Calculated properties

| compound | system | theory | remark | result |
|---|---|---|---|---|
| nitrogen incorporated in place of oxygen in an amorphous Ga-Zn-O network (Ga-to-Zn ratio of 2 to 1) | at an O site originally bonded to Ga at 1.84 Å, Ga at 1.86 Å, Ga at 1.87 Å, Fermi level at the conduction band minimum, against ½N2 and ½O2 | HISS | a learned potential made the glass; not checked against measurements, and a related check on crystals missed; one site in one model | formation energy (charge +1) 6.84 eV; formation energy (charge -1) 2.68 eV |
| an interstitial O2 molecule in amorphous InGaZnO4 (cooled at 3 K/ps) | at a site beside a void where it rests at charge 0 as a triplet O2 molecule, with O bonded to no metal, and O bonded to no metal, Fermi level at the conduction band minimum, against O2 gas | DD-PBE0 | a learned potential made the glass; not checked against measurements, and a related check on crystals missed; without dispersion; one site in one model | formation energy (charge 0) 0.89 eV; formation energy (charge -1) -0.12 eV; formation energy (charge -2) -0.87 eV |
| F_O defect in a-In-Ga-Zn-O with a cation ratio of In:Ga:Zn = 5:1:6 | mean over sites, Fermi level at the conduction band minimum, against ½F2 and ½O2 | HSE06 hybrid DFT | a learned potential made the glass; not checked against measurements; some sites trap no further electrons | formation energy (charge +1) -1.30 eV |
| CH2CH adsorbed on Ru(0001) precovered with 9.8 CH per nm² | 1.02 nm² cell | r2SCAN+rVV10//rev-vdW-DF2 | the same calculation in rev-vdW-DF2 missed its lab check on clean surfaces | formation energy (against CH4(g) and H2(g)) 1.62 eV; change in adsorption energy from the clean surface (positive if weaker) 0.34 eV |
| Mo(PF3)4 adsorbed on Mo(110) | - | optB88-vdW//rev-vdW-DF2 | the same calculation in rev-vdW-DF2 missed its lab check | formation energy (against Mo(s), HF(g), PH3(g) and H2(g)) -10.34 eV |
| C adatom on CO-precovered, Si-terminated CoSi₂(111) (3.6 CO per nm²) | 1.12 nm² cell | RPBE//rev-vdW-DF2 | the same calculation in rev-vdW-DF2 missed its lab check on clean surfaces | formation energy (against CH4(g) and H2(g)) 3.86 eV |
| Mo(NH)(PF3)2 adsorbed on Mo/N-terminated β-Mo2N(001) | - | rev-vdW-DF2 | this method missed its lab check | formation energy (against Mo(s), HF(g), PH3(g), NH3(g) and H2(g)) -5.20 eV |
| CH₃C on the mixed nitrogen/titanium-terminated TiN (100) surface | - | rev-vdW-DF2 | this method missed its lab check | formation energy (against CH4(g) and H2(g)) 2.95 eV |
| adsorbed CH₃CH₂CH₂ on Al-terminated Al₃Ta(110) | - | r2SCAN+rVV10//rev-vdW-DF2 | the same calculation in rev-vdW-DF2 missed its lab check | formation energy (against CH4(g) and H2(g)) 1.81 eV |
| homoepitaxial Rh adatom on fcc Rh(100) | ideal cut | r2SCAN meta-GGA | not checked against measurements; may include the magnetism of the slab's underside; uses lower magnetic states in which it wasn't relaxed | formation energy (against the bulk) 0.73 eV |
| Co(0001) with adsorbed CH₃N(CH)CH₃ | - | r2SCAN+rVV10//rev-vdW-DF2 | the same calculation in rev-vdW-DF2 missed its lab check | formation energy (against CH4(g), NH3(g) and H2(g)) 2.92 eV |
| fluorine incorporated in place of oxygen in an amorphous Ga-Zn-O network (Ga-to-Zn ratio of 5 to 1) | at an O site originally bonded to Ga at 1.79 Å, Ga at 1.88 Å, Ga at 1.91 Å, Fermi level at the conduction band minimum, against ½F2 and ½O2 | DD-PBE0 | a learned potential made the glass; not checked against measurements; one site in one model | formation energy (charge +1) 1.52 eV; formation energy (charge -1) -0.84 eV |